{"formula": "orthorhombic TaVIr10", "sg": "Imm2, No. 44", "case": "+1.2% (001) biaxial strain", "xc": "PET-OMat-S (machine-learned potential)", "energy relative to the unstrained structure [meV per atom]": 7.633, "average of the two in-plane principal stresses (tension taken as positive) [GPa]": 6.862}